According to rev-vdW-DF2, MoSSe bilayer (SMoSe/SeMoS from the bottom) at the half-way registry between AbA BcB and AbA CaC (+2% in-plane biaxial strain, sites labeled bottom to top, uppercase for anions and lowercase for cations) (remark: not checked against measurements; sensitive to the choice of valence shells) has an energy relative to AbA BcB stacking of 16.81 meV per unit cell and an interlayer spacing between the facing atomic planes of 3.295 Å.
According to r2SCAN+rVV10, a bilayer of H-WSeTe (Se-W-Te from the bottom) with its upper layer shifted 7/12 of the cell's long diagonal from AbA AbA stacking (sites lettered from the bottom, anions in capitals, AbA BcB is at 1/3) (remark: not checked against measurements) has an energy relative to AbA BcB stacking of 14.49 meV per unit cell, an interlayer spacing between the facing atomic planes of 3.507 Å and an electrostatic potential step (vacuum above minus below) of 1424.9 mV.